(CH$_3$)$_3$CNH$_2$ on Mo(111)
functional: detailed balance with unit sticking on optB88-vdW//rev-vdW-DF2
remark: the same calculation in rev-vdW-DF2 missed its lab check on binding energies
lg(k$_{des}$/s⁻¹) at T = 200 °C: 2.1
lg(k$_{des}$/s⁻¹) at T = 300 °C: 4.6
lg(k$_{des}$/s⁻¹) at T = 400 °C: 6.4

Al(hfac)(CH3)2 adsorbed on Ru(0001), hfac: hexafluoroacetylacetonate
functional: detailed balance with unit sticking on rev-vdW-DF2
remark: this method missed its lab check on binding energies; some starts fell apart, so it may be short-lived
lg(k$_{des}$/s⁻¹) at T = 200 °C: -8.3
lg(k$_{des}$/s⁻¹) at T = 300 °C: -3.2
lg(k$_{des}$/s⁻¹) at T = 400 °C: 0.4

SiClF3 adsorbed on Si-terminated hexagonal MoSi2(10-11)
functional: detailed balance with unit sticking on optB88-vdW//rev-vdW-DF2
remark: the same calculation in rev-vdW-DF2 missed its lab check on binding energies
lg(k$_{des}$/s⁻¹) at T = 200 °C: 12.3
lg(k$_{des}$/s⁻¹) at T = 300 °C: 12.8
lg(k$_{des}$/s⁻¹) at T = 400 °C: 13.1